DFT results

formula & system & functional & shortest bond from adsorbate Cl to surface Cu [Å] \\
\hline
SO2Cl2 adsorbed on bare Cu(111) & coverage 1.14 per nm², reacted: split into SO2 (on Cu) and 2 × Cl (on Cu), 2 S-Cl bonds opened & vdW-DF2 & 2.45 \\